First-principles data

CH2CHCHC adsorbed on the Ir (100) facet
functional: RPBE//rev-vdW-DF2
remark: the same calculation in rev-vdW-DF2 missed its lab check
formation energy (against CH4(g) and H2(g)): 4.44 eV

CF adsorbed on Rh(100)
functional: r2SCAN+rVV10//rev-vdW-DF2
remark: the same calculation in rev-vdW-DF2 missed its lab check
formation energy (against CH4(g), HF(g) and H2(g)): 0.92 eV